Calculated properties

1. AgInCl4 [I-4]: PET-MAD-S 1.6+D3(BJ) (machine-learned potential) bulk modulus K 12 GPa
2. SrMgAg5 [I-4m2, #119]: PBEsol bulk modulus K 72 GPa